Simulation summary

formula; space group; system; functional; result
lanthanum zirconium selenide (La2ZrSe5); Pnma; -; r²SCAN and r²SCAN+rVV10; "high-frequency dielectric constant 9.75; ionic permittivity 11.9; refraction index 3.12; refractive index anisotropy (Δn) 0.150; below-bandgap Fresnel reflectance 0.265; electronic polarizability volume 35.3 Å³ per formula unit"
zinc beryllium telluride (Zn3BeTe4); P-43m; at 300 K; r²SCAN+rVV10; "50% thermal conductivity accumulation frequency at 100 nm grain size 57 1/cm; 90% thermal conductivity accumulation frequency at 100 nm grain size 98 1/cm"
zinc nickel platinum oxide (ZnNiPtO4); Imma; at 600 K; r²SCAN+U; "50% thermal conductivity accumulation frequency at 100 nm grain size 81 1/cm; 90% thermal conductivity accumulation frequency at 100 nm grain size 202 1/cm"
rubidium gadolinium oxide (RbGdO2); R-3m; at 300 K; r2SCAN; "50% thermal conductivity accumulation frequency 81 1/cm; 90% thermal conductivity accumulation frequency 159 1/cm"
sodium indium oxide (NaInO2); R-3m; CB electrons; r²SCAN+SOC; "Seebeck coefficient at 300 K and a carrier concentration of 1e+18 cm⁻³ -340 μV/K; Seebeck coefficient at 300 K and a carrier concentration of 1e+19 cm⁻³ -157 μV/K; Seebeck coefficient at 300 K and a carrier concentration of 1e+20 cm⁻³ -44 μV/K"
barium yttrium selenide (BaY2Se4); Pnma; -; r²SCAN+rVV10; "Y–Se nearest-neighbor distance 2.82 Å; Ba–Se nearest-neighbor distance 3.30 Å"
CuBC4N4; P-43m; electrons; r²SCAN+SOC; "Seebeck coefficient at 600 K and a carrier concentration of 1e+18 cm⁻³ -856 μV/K; Seebeck coefficient at 600 K and a carrier concentration of 1e+19 cm⁻³ -658 μV/K; Seebeck coefficient at 600 K and a carrier concentration of 1e+20 cm⁻³ -460 μV/K; Seebeck coefficient at 600 K and a carrier concentration of 1e+21 cm⁻³ -263 μV/K"
N2SSr4; Cmcm; at 300 K; r2SCAN; "50% thermal conductivity accumulation frequency 55 1/cm; 90% thermal conductivity accumulation frequency 172 1/cm"
bismuth copper selenide (BiCu3Se4); I-42m; -; PBEsol+SOC; phonon energy at 50% accumulation of the 77 K electrical resistivity 6.0 meV
chalcopyrite AlCuS2; I-42d; CB electrons; r²SCAN+SOC; "peak thermoelectric power factor per relaxation time at 300 K 9.6 ×10¹⁰ W/(m K² s); peak thermoelectric power factor per relaxation time at 600 K 30 ×10¹⁰ W/(m K² s); peak thermoelectric power factor per relaxation time at 900 K 55 ×10¹⁰ W/(m K² s)"
ζ-V2O5; C2/m; at 300 K; r2SCAN; "median speed of heat-carrying phonons along the lowest-κ direction 2.2 km s⁻¹; median phonon scattering time for heat-carrying modes in the direction of poorest heat conduction 16 ps"
SrScIrO6; P312; -; r2SCAN; "rms displacement of O along c at 298 K 0.112 Å; O RMS displacement ⊥ c at 298 K 0.101 Å"
silver scandium tin sulfide (AgScSnS4); Imma; holes in the valence band; HSE06+SOC; "Seebeck coefficient at 900 K and a carrier concentration of 1e+18 cm⁻³ 514 μV/K; Seebeck coefficient at 900 K and a carrier concentration of 1e+19 cm⁻³ 526 μV/K; Seebeck coefficient at 900 K and a carrier concentration of 1e+20 cm⁻³ 334 μV/K; Seebeck coefficient at 900 K and a carrier concentration of 1e+21 cm⁻³ 155 μV/K"
cobalt ruthenium fluoride (CoRuF6); R-3; -; r²SCAN+U and HSE06; "high-frequency dielectric constant 2.86; ionic permittivity 2.64; refraction index 1.69; refractive index anisotropy (Δn) 0.035; below-bandgap Fresnel reflectance 0.066; electronic polarizability volume 9.09 Å³ per formula unit"
yttrium bismuth selenide (YBiSe3); P21/m; -; r²SCAN+rVV10; "F_vib including zero-point energy at 50 K 21 meV/atom; F_vib including zero-point energy at 100 K 14 meV/atom; F_vib including zero-point energy at 200 K -12 meV/atom; F_vib including zero-point energy at 298 K -51 meV/atom; F_vib including zero-point energy at 600 K -212 meV/atom; F_vib including zero-point energy at 1000 K -487 meV/atom"
low-temperature monoclinic BaBiO3; P21/c; CB electrons; HSE06+SOC; "maximum PF/τ at 300 K with a Seebeck coefficient of at least 100 μV/K in magnitude 4.3 ×10¹⁰ W/(m K² s); maximum PF/τ at 600 K with a Seebeck coefficient of at least 100 μV/K in magnitude 20 ×10¹⁰ W/(m K² s)"